According to HSEsol, ordered Rb₀.₅Li₀.₅AlSe₂ [P3₁] has a ΔH_f of -1.22 eV per atom.
At the r²SCAN+U level, KLi2MnF6 [P2/m] shows a density ρ of 2.93 g/cm^3 and a ΔE vs. competing phases of 101 meV/atom.
According to r2SCAN, HgCoMn₂Se₄ [Pmn2₁] has a largest site-resolved magnetic moment of 4.27 μB, a saturation magnetisation μ_0M_s of 0.41 T and an energy of the lowest non-ferromagnetic order relative to the ferromagnetic state of -129 meV per magnetic atom.
At the r²SCAN+rVV10 level, Na₂MgAl₁₀O₁₇ [R3m] shows a magnetization M of 0.00 μB per atom.
At the r2SCAN level, LiMn₄Zn₄Ge₄ [Imm2] (remark: the magnetic order is undecided) shows a magnetization M of 0.00 μB per atom.
According to r²SCAN+rVV10, K₃TiS₄ [P3] has a calculated minimum vertical gap between the valence and conduction bands of 0.87 eV.
According to HSE06+D3, Mg(ClO₄)₂·2H₂O [P1̄] has a volume per atom of 11.2 Å³ per atom.
According to r2SCAN, CrNiRh [Amm2] (no spin) has a ΔH_f of 0.09 eV per atom.